LDA (VWN) gives gadolinium palladium silicide (GdPd2Si2) (I4/mmm, No. 139) (-4.5% uniaxial strain along [001]) an average DOS within approximately ±0.2 eV of the Fermi level of 0.493 states/eV per atom, an electron spin polarization in an energy window around E_F of -15.32 % and a largest on-site spin moment of 6.944 Bohr magnetons.
MS1 gives strontium nickel oxide (Sr2NiO4) (Fd-3m, No. 227) a net magnetic moment μ of 0.29 μB/atom.
PBEsol predicts that lutetium scandium aluminum oxide (Lu2ScAlO6) (C2/m, No. 12) (+1.5% uniaxial strain along [010]) has a volume of 11.1 Å^3/atom.
PBEsol predicts that the Co-Pd-Ni compound CoPdNi (Imm2, No. 44) has a net magnetic moment μ of 0.93 μB/atom.